With r2SCAN ΔSCF on r2SCAN+rVV10 geometries, we obtain for a surface Al atom (bonded to 5 O; 1.5 Å below the adsorbate-free surface's top heavy atom) beside intact adsorbed WF6 on pristine α-Al₂O₃(0001) (adsorbed at a surface density of 0.73 × 10¹⁴ per cm²) (remark: its lab check passed, but had no case like this; partly dissociated, with a bond stretched by over 18%; its calibration, in a metal, may not carry over; at best metastable, as a reacted form is lower; a bond of the surface opens) a BE(Al 2p3/2) relative to E_vac of the surface prior to adsorption (single-line experimental calibration) of 78.91 eV.